## Co3Cu (C2/m)
DFT-PBE results
formation enthalpy: 0.10 eV per atom

## GaAlNSb (P3m1)
PW91 results
cell volume per atom: 19.9 Å3/atom

## MoReSe4 (P-6m2)
vdW-DF-cx results
remark: doubtful: it includes the strain energy of another functional's geometry
formation enthalpy: -0.38 eV per atom

## LaTaN2O (Fmmm)
HSE06@PBE results
theoretical band gap: 1.84 eV
experiment: LaTaN2O (perovskite): optical gap = 2.0 eV (powder, from absorption onset wavelength, diffuse reflectance)

## RbCaInP2 (P-4m2), +2.4% biaxial strain in the (001) plane
MACE-MPA-0 (machine-learned potential) results
remark: without LO-TO splitting
highest Γ-point phonon frequency: 263 1/cm

## NaAlPb (P4/nmm)
PW91 results
remark: doubtful
electronic density of states near the Fermi level (within about 0.2 eV): 0.202 states/eV per atom

## AuZn2Ga2 (Ccc2), -1% biaxial strain in the (010) plane
DFT-PBE results
remark: doubtful
mean in-plane stress (negative in compression): -0.719 GPa

## FeCo2Pt (Pmm2), +2.4% uniaxial strain along [010]
DFT-r2SCAN results
electronic density of states near the Fermi level (within about 0.2 eV): 0.725 states/eV per atom
spin polarisation of the electronic states near the Fermi level: -61.36 %
largest atomic spin magnetic moment: 3.000 μB

## Hf2VN3 (I4/mmm)
DFT-PBEsol results
remark: doubtful
electronic density of states near the Fermi level (within about 0.2 eV): 0.498 states/eV per atom

## GeHf5N8 (Pm)
HSE06@PBE results
theoretical band gap: 2.32 eV

## Mn3Zn2Tl (P4/mmm)
revPBE results
magnetic moment per atom: 1.73 μ_B/atom

## AlGa3O6 (Cm)
DFT-PBEsol results
cell volume per atom: 10.5 Å3/atom

## ordered TiSi0.5Ge0.5 (Pmmm), -1% uniaxial strain along [001]
DFT-PBEsol results
lattice parameter a: 3.637 angstrom
b-axis lattice constant: 3.773 angstrom
length of lattice vector c: 4.319 angstrom
mass density: 5.505 g/cc
mean NN distance: 2.620 angstrom
minimum distance from Ge to its nearest neighbors: 2.620 angstrom

## ordered Ga0.5Al0.5N (F-43m)
DFT (LDA) results
remark: doubtful: it includes the strain energy of another functional's geometry
formation enthalpy: -1.18 eV per atom

## Sn3SiGe4 (P3m1), +1% biaxial strain in the (0001) plane
GFN1-xTB (tight binding) results
cell volume per atom: 27.3 Å3/atom

## Y2ScBN4 (Cm)
DFT-PBE results
mass density: 3.464 g/cc
mean NN distance: 1.779 angstrom
lattice parameter a: 11.86 angstrom
b-axis lattice constant: 3.890 angstrom
length of lattice vector c: 7.210 angstrom
β angle of the conventional unit cell: 123.4 degrees